Calculated properties

DFT-PBEsol gives orthorhombic silver aluminum oxide a hole effective mass m_h* harmonically averaged over directions of 2.487 m₀.
DFT-PBEsol predicts that GaAl4P2As3 (space group #160) has a hole effective mass m_h* harmonically averaged over directions of 0.230 m₀, a Hill shear modulus of 42.70 GPa, a polycrystalline Young's modulus (Hill) of 108.2 GPa, an elastic stiffness constant C11 of 142.6 GPa and an elastic stiffness constant C12 of 49.19 GPa.
vdW-DF3-opt1 predicts that spinel zinc gallate has a hole effective mass m_h* harmonically averaged over directions of 1.652 m₀.
mBJ gives Sr2Sc2O5 (space group #123) (uniaxial strain ε = -3% along [100]) (remark: doubtful) a hole effective mass m_h* harmonically averaged over directions of 1.354 m₀.
rev-vdW-DF2 predicts that niobium pentaiodide (space group #2) (4 GPa) has a hole effective mass m_h* harmonically averaged over directions of 0.351 m₀.
DFT-PBEsol predicts that GaAl4N5 (space group I4/m) has a hole effective mass m_h* harmonically averaged over directions of 0.584 m₀, a Hill shear modulus of 207.2 GPa, a polycrystalline Young's modulus (Hill) of 490.0 GPa, an elastic stiffness constant C11 of 483.1 GPa and an elastic stiffness constant C12 of 114.9 GPa.
DFT-PBEsol gives K2SrPbI6 (space group Fm-3m) (remark: doubtful) a hole effective mass m_h* harmonically averaged over directions of 0.801 m₀.
DFT-r2SCAN gives CdZnTe2 (space group #115) (uniaxial ε_[110] = +3%, ε_⊥ = 0) a hole effective mass m_h* harmonically averaged over directions of 0.217 m₀, a median ħω of optical transitions of 4.528 eV, a ΔE vs. the undeformed cell of 4.746 meV/atom and a uniaxial tensile stress (negative in compression) of 1.724 GPa.
GFN1-xTB (tight binding) predicts that WMoSSe3 (space group #11) (1 GPa) (remark: doubtful: it relaxed to a cell whose proportions differ from the given one's by over 8%) has a hole effective mass m_h* harmonically averaged over directions of 0.843 m₀.
DFT-r2SCAN gives Mg3In2O6 (space group #160) (remark: doubtful) a hole effective mass m_h* harmonically averaged over directions of 2.525 m₀.
DFT-r2SCAN gives K2TlInSb2 (space group #8) (remark: doubtful: the gap is so narrow that the bands may be inverted) a hole effective mass m_h* harmonically averaged over directions of 0.497 m₀.
vdW-DF-cx gives Cs3NaTe4 (space group #71) (remark: doubtful: the gap is so narrow that the bands may be inverted) a hole effective mass m_h* harmonically averaged over directions of 1.012 m₀.
DFT-HSE06 predicts that CsHgN3O6 (space group #146) (biaxially strained by -1.5% in the (0001) plane) (remark: doubtful) has a hole effective mass m_h* harmonically averaged over directions of 1.229 m₀.
DFT-r2SCAN predicts that Li4IrO4 (space group I4/m) (remark: not the ground state; doubtful) has a hole effective mass m_h* harmonically averaged over directions of 0.895 m₀.
r2SCAN-L gives strontium hexafluorogermanate (space group #225) (remark: doubtful) a hole effective mass m_h* harmonically averaged over directions of 6.770 m₀.
DFT-r2SCAN gives AgAuAl2S4 (space group P2221) (on the lattice of AgAuGa2S4) (remark: doubtful) a hole effective mass m_h* harmonically averaged over directions of 1.462 m₀.
MS-PBEl gives FeC4O4 (space group #72) (uniaxial strain ε = -1% along [100]) a hole effective mass m_h* harmonically averaged over directions of 3.423 m₀.
DFT-PBEsol predicts that chalcopyrite magnesium silicon phosphide (uniaxial strain ε = -1.5% along [110]) has a hole effective mass m_h* harmonically averaged over directions of 0.344 m₀, a ΔE vs. the undeformed cell of 1.073 meV/atom and a uniaxial tensile stress (negative in compression) of -1.104 GPa.
TPSS predicts that KAu2P (space group #122) (biaxially strained by -1.5% in the (001) plane) has a hole effective mass m_h* harmonically averaged over directions of 0.183 m₀.
DFT-PBEsol gives MgBe3Ge4P8 (space group #5) a hole effective mass m_h* harmonically averaged over directions of 0.301 m₀.
DFT (LDA) predicts that CsRb2MnO4 (space group #121) (remark: doubtful) has a hole effective mass m_h* harmonically averaged over directions of 4.752 m₀.
DFT-r2SCAN predicts that Mg6SnO8 (space group #225) (biaxially strained by -1.5% in the (001) plane) (remark: doubtful) has a hole effective mass m_h* harmonically averaged over directions of 1.473 m₀.
DFT-r2SCAN gives SnGeSc4S8 (space group #160) a hole effective mass m_h* harmonically averaged over directions of 0.836 m₀.
rMGGAC predicts that GaSeS (space group #1) has a hole effective mass m_h* harmonically averaged over directions of 1.534 m₀.
r2SCAN+D3(BJ) predicts that NOClF4 (space group #108) (1 GPa) (remark: doubtful) has a hole effective mass m_h* harmonically averaged over directions of 5.892 m₀.
rSCAN predicts that MgLiCuGeSTe3 (space group #1) has a hole effective mass m_h* harmonically averaged over directions of 0.466 m₀.
DFT (LDA) gives Ga2BPAs2 (space group #44) (+3% biaxial strain in (001), no Poisson relaxation) a hole effective mass m_h* harmonically averaged over directions of 0.148 m₀, a ΔE vs. the undeformed cell of 20.41 meV/atom and an average in-plane stress (tensile positive) of 5.587 GPa.
MGGAC predicts that AuInS2 (space group P42/m) (+1% biaxial strain in the (001) plane, other dimensions held) (remark: doubtful) has a hole effective mass m_h* harmonically averaged over directions of 1.567 m₀.
DFT-PBEsol predicts that RbAsS3 (space group #71) (remark: doubtful) has a hole effective mass m_h* harmonically averaged over directions of 0.868 m₀.
TASK predicts that C27H22N2O (space group #2) (2 GPa) has a hole effective mass m_h* harmonically averaged over directions of 2.158 m₀.
TASK predicts that AsCl5 (space group C2/m) (at 2 GPa) (remark: doubtful) has a hole effective mass m_h* harmonically averaged over directions of 1.360 m₀.
r2SCAN+D3(BJ) gives C5H4I2OS2 (space group #15) a hole effective mass m_h* harmonically averaged over directions of 0.904 m₀, a Hill shear modulus of 7.22 GPa, a polycrystalline Young's modulus (Hill) of 17.99 GPa and a ν_VRH of 0.245.